Calculated properties

Ti2NbVSi8 (Pmm2)
functional: DFT (PBE)
volume: 14 Å³ per atom

Ti2ZrHf3N6 (P-1, no. 2), (001) in-plane biaxial strain of +1.6%
functional: LDA (VWN)
density of states within about 0.4 eV of the Fermi level: 0.379 states/eV per atom

ZnCdBr2I2 (Pmm2, no. 25)
functional: PBE+D3(BJ)
lowest optical phonon at the zone centre (negative if imaginary): 25.50 cm⁻¹
mean electronic relative permittivity: 4.265
long-wavelength refractive index (mean over directions): 2.065

Ti5C2N3 (I4/mmm), -0.5% biaxial strain in the (110) plane
functional: PET-MAD-S 1.6 (machine-learned potential)
volume: 10 Å³ per atom

KCuH3 (I4/mcm)
functional: PET-OMat-S+D3(BJ) (machine-learned potential)
lowest optical phonon at the zone centre (negative if imaginary): 106.9 cm⁻¹

Ge2NCl, 2D sheet
functional: DFT (PBE)
lattice constant a: 3.349 Å
lattice constant b: 5.185 Å
mean distance to the nearest neighbour: 2.136 Å
height between the outermost atoms: 6.480 Å
shortest distance from Cl to its first shell of neighbours: 2.495 Å
longest distance from Cl to its first shell of neighbours: 2.495 Å

CuCrTiTe4 (Ima2)
functional: MACE-MPA-0 (machine-learned potential)
remark: doubtful
bulk modulus: 55 GPa

BiScSeTe2, sheet, +2.4% uniaxial strain along a shortest lattice vector
functional: AM05
ionization energy: 5.5 eV